DFT results

Calculations on Pd2Cu9Au2Zn3Sb2 (I4/mmm) with r²SCAN yield a volume of 14 A^3/atom.

With r2SCAN+rVV10, we obtain for CsNa$_{3}$In$_{4}$Te$_{8}$ (P4/mcc, tetragonal) a magnetic moment per atom of 0.0 μB per atom.

Calculations on Zr3Ti3Mo4Te3Se7S10 (P3) with r2SCAN+rVV10 yield a D$_{calc}$ of 5.02 g/cm3, an E$_{hull}$ (compound itself excluded from the hull) of 22 meV/atom, a cohesion energy of 5.00 eV atom⁻¹ and a DOS at E$_{F}$ of 0.12 per eV per atom.

Calculations on Mg$_{4}$Ti$_{3}$O$_{10}$ (C2/c, monoclinic) with HSE06 yield a volume of 11 A^3/atom.